Simulation summary

| Compound | Case | Method | Remark | Au 4f7/2 binding energy (referenced to the Fermi level, calibrated to one measured line) [eV] | Au 4f7/2 chemical shift referenced to the substrate's own Au 4f7/2 line [eV] | Au 4f7/2 CLS in the initial-state approximation, relative to the substrate peak [eV] | Screening component of the substrate-referenced gold 4f7/2 binding-energy shift [eV] |
|---|---|---|---|---|---|---|---|
| adsorbate-free Au (111) facet | surface Au atom (bonded to 9 Au, and to Cl of the adsorbate; level with the adsorbate-free surface's top heavy atom; one of 5 alike) beside the adsorbed product of the step MoCl5 → MoCl4* + Cl*, θ = 0.86 nm⁻² | r2SCAN ΔSCF on r2SCAN+rVV10 geometries | its lab check passed, but had no case like this; the real surface's full reconstruction is left out; the product may have lower forms | 83.57 | -0.37 | -0.36 | -0.01 |